DFT results

## a-InGaZnO<sub>4</sub> model prepared by cooling at 270 K/ps, In atom (bonded to 5 O; to 4 O without the defect; 3.96 Å from the defect) at an O vacancy (charge +2; the missing O was bonded to 1 In and 3 Zn; nearest metals Zn at 1.9 Å, Zn at 2.1 Å, In at 2.6 Å, Zn at 2.9 Å and Ga at 3.3 Å)
HSE06 on r²SCAN geometries results
remark: such values missed their lab check, which had only other elements; a learned potential made the glass; includes a lasting rearrangement of the glass
¹¹⁵In NQCC (C_Q): -336 MHz